Computed values

At the r2SCAN+rVV10 level, B6P(10-11)/ZrS3(001) shows an ideal work of separation of 1.83 J m⁻², a shortest interfacial contact distance of 1.86 Å and an interface dipole of 0.166 eV.

According to r2SCAN+rVV10, Bi3Se4(0001)/YSi(001), coincidence cell 2 has an ideal work of separation of 1.40 J m⁻², a shortest interfacial contact distance of 2.33 Å and a work function of Bi3Se4 minus that of YSi of 1.37 eV.